DFT results

Crystal	Space group	Case	Theory	Result
CoCu₃	Pm3̄m, cubic	(111) slab, thickness t = 4.1 Å	PBEsol	N(E) within ~0.2 eV of E_F 1.227 states/eV per atom; spin polarisation in the vicinity of the Fermi level -72.88 %; largest single-site spin moment (m_max) 1.591 Bohr magnetons
Ta₄InTe₄Se₄	F4̄3m, cubic	(001) slab, thickness t = 11.2 Å	PBEsol	N(E) within ~0.2 eV of E_F 0.385 states/eV per atom
AuAl	Pnma, orthorhombic	(001) slab, thickness t = 6.3 Å	PBEsol	N(E) within ~0.2 eV of E_F 0.345 states/eV per atom
BeAlB	-	(110) film, film thickness ~9 Å	WC	N(E) within ~0.2 eV of E_F 0.109 states/eV per atom